Calculations on WSiC2 in P3m1 with PET-MAD-S 1.6 (machine-learned potential) yield a lowest optical phonon at the zone centre (negative if imaginary) of 56.07 cm⁻¹.
Calculations on disodium peroxide in Immm (biaxially strained by -1.2% in the (010) plane) with DFT (PBE) yield a lowest optical phonon at the zone centre (negative if imaginary) of 192.1 cm⁻¹, a mean electronic relative permittivity of 2.385 and a long-wavelength refractive index (mean over directions) of 1.544.
Calculations on CoCu in Pmmn with PET-OMat-S (machine-learned potential) yield a lowest optical phonon at the zone centre (negative if imaginary) of 131.3 cm⁻¹.
Calculations on NiAs-type SnCu in P63/mmc (-1.5% uniaxial strain along [0001]) with DFT (PBEsol) yield a lowest optical phonon at the zone centre (negative if imaginary) of 116.5 cm⁻¹.
With DFT (PBE), we obtain for ZrNbSi2 in Pmmm (at 2.5 GPa) a lowest optical phonon at the zone centre (negative if imaginary) of 36.70 cm⁻¹.
With SevenNet-l3i5 (machine-learned potential), we obtain for Zr3Co3GeSi2 in P-6 a lowest optical phonon at the zone centre (negative if imaginary) of 96.25 cm⁻¹.
With SevenNet-0 (machine-learned potential), we obtain for yttrium orthotantalate in P-4m2 (same cell size and shape as InTaO4) a lowest optical phonon at the zone centre (negative if imaginary) of -115.7 cm⁻¹.
With PET-OMAD-S (machine-learned potential), we obtain for trigonal Te in P3121 (-2.25% uniaxial strain along [11-20], other dimensions held) a lowest optical phonon at the zone centre (negative if imaginary) of 62.60 cm⁻¹.